amorphous Sb5Te49Se46; r²SCAN with HSE06's shift (remark: a learned potential made the glass); optical constant n at 1550 nm 4.252
amorphous B51C29N15Si5 at 2.797 g/cm³; r²SCAN+rVV10 (remark: a learned potential made the glass); elastic modulus (E) 363 GPa; average bond length 1.624 Å; energy of formation -0.0893 eV per atom; pressure (−Tr(σ)/3) 11 GPa
amorphous C39Si31N30 (3.157 g/cc); r²SCAN+rVV10 (remark: a learned potential made the glass); elastic modulus (E) 329 GPa; average coordination number 3.52; average bond length 1.690 Å; energy of formation -0.236 eV per atom; pressure (−Tr(σ)/3) 9.4 GPa
amorphous SiO2–Y2O3–ZrO2 (62.5 mol% SiO2, 25 mol% Y2O3, 12.5 mol% ZrO2); r²SCAN+rVV10 (remark: a learned potential made the glass); density ρ 3.905 g cm⁻³; elastic modulus (E) 96.0 GPa; mean number of nearest neighbours around a cation 5.22; average bond length 2.026 Å; energy of formation -3.40 eV per atom
amorphous Co65Fe23Zr6B6 (at.%); r2SCAN meta-GGA (remark: a learned potential made the glass); density ρ 8.235 g cm⁻³; average coordination number 12.4; average bond length 2.545 Å; energy of formation 0.0185 eV per atom
amorphous As28Te42Se30 (at.%); r²SCAN+rVV10 (remark: a learned potential made the glass); density ρ 5.107 g cm⁻³; elastic modulus (E) 17.3 GPa; average coordination number 2.33; average bond length 2.587 Å; energy of formation 0.0531 eV per atom
amorphous Sb5Te45Se50 (at.%); r²SCAN+rVV10 (remark: a learned potential made the glass); density ρ 5.202 g cm⁻³; elastic modulus (E) 17.1 GPa; average coordination number 2.25; energy of formation 0.0753 eV per atom
amorphous Al40.5Y36Si14.5Ti9 oxide; a learned potential; density ρ 3.828 g cm⁻³; atomic density 78.18 atoms/nm³; mean cation co-ordination number 5.241
amorphous Si0.41Ca0.25B0.19Al0.15O1.35N0.15; r²SCAN+rVV10 (remark: a learned potential made the glass); average bond length 1.896 Å; energy of formation -2.85 eV per atom
amorphous Si55La30Ti10B5 oxide; r²SCAN with HSE06's shift (remark: a learned potential made the glass); theoretical Tauc optical gap 4.78 eV; optical constant n at 633 nm 1.740
amorphous Co90Zr10; r2SCAN meta-GGA (remark: a learned potential made the glass); density ρ 8.598 g cm⁻³; average coordination number 12.5; average bond length 2.578 Å; energy of formation 0.0192 eV per atom
amorphous SiO2–La2O3–TiO2–SrO (60 mol% SiO2, 11.1 mol% La2O3, 22.2 mol% TiO2, 6.7 mol% SrO); r2SCAN meta-GGA (remark: a learned potential made the glass); static dielectric constant ε0 11.2
amorphous Ta61Bi39 oxide; r²SCAN with HSE06's shift (remark: a learned potential made the glass); theoretical Tauc optical gap 4.05 eV; optical constant n at 633 nm 2.273
amorphous ZnO–SiO2 (79 mol% ZnO, 21 mol% SiO2); r²SCAN with HSE06's shift (remark: a learned potential made the glass); optical constant n at 633 nm 1.854
amorphous Zr50Ti43Ba7 oxide; r²SCAN+rVV10 (remark: a learned potential made the glass); density ρ 4.822 g cm⁻³; elastic modulus (E) 105 GPa; mean number of nearest neighbours around a cation 6.33; average bond length 2.134 Å; energy of formation -3.50 eV per atom
amorphous Bi2O3–PbO–ZrO2–TeO2 (53.8 mol% Bi2O3, 23.1 mol% PbO, 9.2 mol% ZrO2, 13.8 mol% TeO2); r²SCAN+rVV10 (remark: a learned potential made the glass); density ρ 7.958 g cm⁻³; elastic modulus (E) 40.2 GPa; mean number of nearest neighbours around a cation 4.93; average bond length 2.253 Å; energy of formation -1.42 eV per atom